First-principles data

According to r²SCAN, Si: the Si(001) surface with 1 B, 4 P and 1 H added, structure 8eb0b8 has an E − E_start of -3.97 eV.